First-principles data

We ran r2SCAN with semicore states on an O atom (bonded to 1 Ga and 2 Zn at 1.81 to 1.95 Å) in amorphous ternary oxide containing gallium and zinc in a mole ratio of 2 to 1 (quenched, defect-free, sample ID 5) (remark: such values missed their lab check; a learned potential made the glass) and found that its quadrupole coupling C_Q of ¹⁷O is 4.52 MHz. When an O atom (bonded to 3 Ga; to 4 Ga without the defect; 2.73 Å from the defect) at an O vacancy holding two H (charge +2; as one H on metal and a hydroxyl; the missing O was bonded to 2 In and 1 Ga; nearest metals Ga at 1.9 Å, In at 2.3 Å, In at 2.4 Å, In at 3.4 Å and Ga at 3.5 Å) in amorphous ternary oxide containing indium and gallium in a mole ratio of 1 to 2 is calculated with HSE06 on r2SCAN geometries (remark: such values missed their lab check; a learned potential made the glass; includes a lasting rearrangement of the glass), the quadrupole coupling C_Q of ¹⁷O is 3.16 MHz. When an O atom (bonded to 2 Ga and 1 Zn; 3.79 Å from the defect) at interstitial H (charge -1; as a hydroxyl; nearest metals Ga at 2.3 Å, Ga at 2.4 Å, Ga at 2.6 Å, Zn at 2.7 Å and Ga at 3.1 Å) in amorphous ternary oxide containing gallium and zinc in a mole ratio of 5 to 1 is calculated with HSE06 on r2SCAN geometries (remark: such values missed their lab check; a learned potential made the glass; metals trap two of the electrons), the quadrupole coupling C_Q of ¹⁷O is 3.69 MHz. When an O atom (bonded to 1 In and 2 Ga; to 1 In, 2 Ga and 1 Zn without the defect; 3.97 Å from the defect) at interstitial H (charge -1; as H on metal; nearest metals Zn at 1.6 Å, Ga at 1.8 Å, Ga at 2.4 Å, Ga at 2.8 Å and Ga at 2.9 Å) in amorphous In-Ga-Zn oxide (In:Ga:Zn = 1:4:1) is calculated with HSE06 on r2SCAN geometries (remark: such values missed their lab check; a learned potential made the glass; usually not the lowest form at this charge; includes a lasting rearrangement of the glass), the quadrupole coupling C_Q of ¹⁷O is 5.12 MHz. We ran LAK on r2SCAN geometries on an O atom (bonded to 3 Ga; 3.05 Å from the defect) at an O vacancy holding one H (charge +1; as H on metal; the missing O was bonded to 1 In, 1 Ga and 2 Zn; nearest metals Zn at 1.9 Å, Zn at 2.0 Å, Ga at 2.4 Å, In at 2.4 Å and Zn at 2.9 Å) in amorphous In-Ga-Zn oxide (In:Ga:Zn = 1:3:6) (remark: such values missed their lab check; a learned potential made the glass) and found that its quadrupole coupling C_Q of ¹⁷O is 4.52 MHz. When an O atom (bonded to 2 Ga and 1 Zn; 1.87 Å from the defect) at interstitial H (charge +1; as a hydroxyl; nearest metals Zn at 2.3 Å, Zn at 2.4 Å, Ga at 2.6 Å, Zn at 2.7 Å and Zn at 3.1 Å) in amorphous Ga-Zn oxide (Ga:Zn = 1:2) is calculated with r2SCAN (remark: such values missed their lab check; a learned potential made the glass; includes a lasting rearrangement of the glass), the quadrupole coupling C_Q of ¹⁷O is 4.53 MHz and the field-gradient asymmetry η is 0.16. We ran LAK on r2SCAN geometries on an O atom (bonded to 1 In and 2 Ga; 2.72 Å from the defect) at an O vacancy holding one H (charge -1; as H on metal; the missing O was bonded to 2 In and 1 Ga; nearest metals In at 1.9 Å, In at 2.1 Å, Ga at 2.4 Å, Ga at 3.3 Å and Ga at 3.4 Å) in amorphous In-Ga-Zn oxide (In:Ga:Zn = 3:2:1) (remark: such values missed their lab check; a learned potential made the glass; it may ionize in a larger cell; metals trap two of the electrons, and in HSE06 such forms are almost never as stable as charge +1) and found that its quadrupole coupling C_Q of ¹⁷O is 5.06 MHz. We ran LAK on r2SCAN geometries on an O atom (bonded to 1 In and 2 Ga at 1.83 to 2.17 Å) in amorphous mixed oxide of indium, gallium and zinc in the atomic proportions 1:2:1 (quenched, defect-free, sample ID 7) (remark: such values missed their lab check; a learned potential made the glass) and found that its quadrupole coupling C_Q of ¹⁷O is 5.45 MHz.